DFT results

Ta3Mo4 (R-3m) was studied in N12, where its density of states within about 0.2 eV of the Fermi level equals 0.489 states/eV per atom.

As measured, undoped ZrO2 (tetragonal, P42/nmc) has a band gap of 5.8 eV. The Pd_Zr defect in zirconia (P42/nmc) (1 out of 16) was studied in HSE06, where its computed widest gap near the Fermi level equals 3.590 eV and its computed gap between filled and empty levels equals 3.590 eV.

TiNb2Sn (P42/mmc) was studied in r2SCAN (remark: doubtful: the average over energy may be far from the value at the Fermi level itself, and can even change the other way), where its density of states within about 0.4 eV of the Fermi level equals 1.174 states/eV per atom.

The (100) surface of LaPdSn2 (Cmcm) (9.0 Å film) was studied in PBEsol, where its work function equals 3.74 eV.

Pt4NiCu4 (0 0 1) (I4/mmm) (5.5 Å thick layer) was studied in LDA, where its work function equals 5.27 eV.

Within PBEsol, MgZr3N4 (I4/mmm) is found to have a density of states within about 0.2 eV of the Fermi level of 0.219 states/eV per atom, a shear modulus (Hill average) of 173.2 GPa, a Young's modulus (Hill average) of 419.8 GPa, an elastic constant C11 of 526.2 GPa, an elastic constant C12 of 113.2 GPa and an elastic constant C13 of 106.2 GPa.

A neutral Pt vacancy (site 4 of 4) in Pt4NiCuAl9 (P1) (45-atom cell, from the pure elements) was studied in PET-OMat-S (machine-learned potential), where its formation energy equals 3.60 eV.

The (10-10) surface of BaIrO3 (P63mc) (9.9 Å film) was studied in MACE-MPA-0 (machine-learned potential), where its surface energy equals 0.54 J/m².